Simulation summary

Within PBEsol, the NiPtGeSi(010) surface (Pmc2$_{1}$) (film 12.0 angstroms in thickness) (remark: doubtful: it includes the strain energy of another functional's geometry) is found to have a surface energy of 2.08 J/m^2.
the FeB-type hafnium monosilicide(001) surface (film 15.6 angstroms in thickness) was studied in PET-MAD-S 1.6 (machine-learned potential), where its surface energy equals 2.40 J/m^2.
the MoIn$_{2}$O$_{6}$(001) surface (P4$_{2}$/mnm) (film 19.3 angstroms in thickness) was studied in PBEsol (remark: doubtful: it includes the strain energy of another functional's geometry), where its surface energy equals 1.24 J/m^2.
the Hg$_{2}$Cd$_{3}$S$_{4}$Se(11$\bar{2}$0) surface (R3m) (film 8.5 angstroms in thickness) was studied in MACE-MPA-0+D3(BJ) (machine-learned potential), where its surface energy equals 0.41 J/m^2.
the orthorhombic palladium monosilicide(001) surface (film 9.1 angstroms in thickness) was studied in SevenNet-l3i5 (machine-learned potential), where its surface energy equals 1.21 J/m^2.
The (001) surface of GeSiO4 (P21/c) (7.0 Å film) was studied in LDA, where its surface energy equals 2.20 J/m^2.
The (10-10) surface of NbTiN2 (P-3m1) (10.1 Å film) was studied in AM05 (remark: doubtful: it includes the strain energy of another functional's geometry), where its surface energy equals 2.09 J/m^2.
Within r2SCAN, the WSiO$_{4}$(110) surface (I4$_{1}$md) (film 8.7 angstroms in thickness) is found to have a surface energy of 0.59 J/m^2.
the rock-salt lead monoselenide(001) surface (Fm$\bar{3}$m) (film 12.5 angstroms in thickness) was studied in r2SCAN, where its surface energy equals 0.21 J/m^2.
The (001) surface of stishovite (SiO2) (P42/mnm) (5.4 Å film) was studied in PBE (remark: doubtful: it includes the strain energy of another functional's geometry), where its surface energy equals 0.59 J/m^2. In experiments on SiO2 (amorphous), the mean surface energy is 0.26 J/m² (296 K, total surface energy, anhydrous, heat of solution).
Within SevenNet-l3i5 (machine-learned potential), the Al$_{2}$Ti$_{4}$CN(10$\bar{1}$0) surface (P$\bar{3}$m1) (film 10.4 angstroms in thickness) is found to have a surface energy of 2.00 J/m^2.
Within PET-OMAD-S (machine-learned potential), the MoWTa(010) surface (Fmm2) (film 4.5 angstroms in thickness) is found to have a surface energy of 2.89 J/m^2.